Calculated properties

- hexagonal SrGa2 (10-10) in No. 191, a half-occupied layer of Sr termination above Ga: r2SCAN meta-GGA E_vac − EF 2.63 eV
- orthorhombic TaRuSe4 (0 1 3) in No. 31, Se termination above Se, Se, Ta (out of Ta2Se2), Se, Ru, Se, TaSe and Se: r²SCAN+rVV10 E_vac − EF 5.63 eV
- tetragonal Y5Bi4Se (1 0 0) in No. 87, YSe termination above YBi: r²SCAN+rVV10 E_vac − EF 2.84 eV
- Sc2Zn3 in Cmcm, (021) surface, ending in ScZn over Zn: r2SCAN meta-GGA E_vac − EF 3.55 eV